Calculated properties

HSE predicts that rhombohedral In4AsSb3 (R3m, no. 160) has an E_form of -0.24 eV/atom.

r²SCAN gives tetragonal LuRu2B2 (I4/mmm, no. 139) an E_form of -0.53 eV/atom.

r²SCAN+D4 predicts that rhombohedral Sr2AuO2Br (R-3m, no. 166) (remark: doubtful: it includes the strain energy of another functional's geometry) has an E_form of -2.28 eV/atom.

SevenNet-l3i5+D3(BJ) (machine-learned potential) gives triclinic In2SnSi3O11 (P1, no. 1) an E_form of -2.11 eV/atom.

DFT-LDA predicts that cubic Sc4AsN3 (Pm-3m, no. 221) (remark: doubtful: it includes the strain energy of another functional's geometry) has an E_form of -1.61 eV/atom.

HSE gives hexagonal Hf4ZnO2S (P-6m2, no. 187) (remark: doubtful: it includes the strain energy of another functional's geometry) an E_form of -1.39 eV/atom.

rev-vdW-DF2 gives tetragonal W4Cu (I4/mmm, no. 139) an E_form of 0.26 eV/atom.

PET-OMat-S (machine-learned potential) gives tetragonal SrZn2AlSi (I4mm, no. 107) an E_form of -0.30 eV/atom.

HSE predicts that rhombohedral ZnGaAsS (R3m, no. 160) has an E_form of -0.67 eV/atom.

r²SCAN+SOC predicts that monoclinic RbAgAsCl6 (C2, no. 5) has an E_form of -1.00 eV/atom.

r²SCAN predicts that ScPd2Au (P4/mmm) has an E_form of -0.88 eV/atom.

r²SCAN predicts that tetragonal Hf2MoPt (P4/mmm, no. 123) has an E_form of -0.67 eV/atom.

LAK predicts that Al4NP2As (P-4m2) has an E_form of -0.68 eV/atom.

MS2 predicts that cubic ScAlRh2 (Fm-3m, no. 225) has an E_form of -1.10 eV/atom.

MACE-MPA-0 (machine-learned potential) gives rhombohedral Na3ScCl6 (R-3, no. 148) an E_form of -2.05 eV/atom.

HSE gives VMoIrAu (Pmmm) an E_form of -0.09 eV/atom.